DFT results

kotoite (Mg3(BO3)2), interstitial H (H_i), at the allowed chemical potentials that minimize its formation energy by r²SCAN with HSE06 band edges → defect formation energy of the +1 charge state for EF at the valence band edge -1.63 eV, defect formation energy of the -1 charge state for EF at the valence band edge 7.32 eV
YIrSi2 [Immm, orthorhombic], (1 0 3)-oriented surface, top layer YSi2, then 2 Si by r²SCAN → work function φ 3.93 eV
rock salt SnSb [Fm-3m, cubic], (1 0 0)-oriented surface, top layer SnSb, then SnSb by r²SCAN+rVV10 → mean tensile surface stress (τ11 + τ22)/2 0.4 N/m
Ba2Sr3InAl5 [P-6m2], (10-10) surface, ending in 2 Ba over 2 Al by r²SCAN → work function φ 2.25 eV
Cu2HgGeTe2Se2 [C2], Er on Hg's site by HSE (remark: 4f levels left out) → (+/0) donor level above the valence band 0.42 eV, (+/0) donor level below the conduction band 0.00 eV
Ca2Ge7O16 [P-4b2, tetragonal], vanadium on the Ge site, on the 4g position, fractional coordinates 0.37, 0.87, 0 by r²SCAN with HSE06 band edges → zero-phonon line energy E_ZPL for capture of an electron by the defect with charge +1 2.73 eV, reorganisation energy λ for electron capture by a centre of charge +1 0.92 eV, mean phonon energy ħω for electron capture at q = +1 77 meV, lower bound on the Huang–Rhys factor S for electron capture in charge state +1 11.9, classical nonradiative multiphonon (NMP) barrier for electron capture in charge state +1 0.89 eV, vertical emission energy for radiative electron capture by the +1 state 1.81 eV
CdZnTe2 [P3m1, trigonal], (10-12)-oriented surface, top layer a half layer of Te, then Cd and, on the other side, top layer a half layer of Te, then Zn by r²SCAN+rVV10 → average surface formation energy 0.57 J m⁻², position of filled surface states above the valence band edge 0.37 eV, half the trace of the mean surface stress tensor (tensile positive) 0.1 N/m
Al17O21N3 [P1, triclinic], C on the N site (CN), position 1a, x/a = 0.48, y/b = 0.24, z/c = 0.51 by r²SCAN with HSE06 band edges → ZPL energy for hole capture by the -1 charge state 3.08 eV, structural relaxation energy after a defect of charge -1 captures a hole 1.27 eV, mean energy of the phonons coupled to hole capture by a centre of charge -1 80 meV, lower-bound Huang-Rhys factor for capture of a hole by the defect with charge -1 15.8, ΔEb (classical, nonradiative hole capture, q = -1) 0.65 eV, vertical emission energy for radiative hole capture by the -1 state 1.81 eV